Simulation summary

- substitutional S on Cu sites at the θ-CuAl2 (112)[1-10] symmetric tilt boundary, solute coverage 1.21 atoms/nm²: RPBE (remark: not checked against measurements; may include another fault beside the boundary; a lower structure may exist) energy of segregation from the same kind of site in bulk CuAl2 to the most stable site (negative if bound) -0.90 eV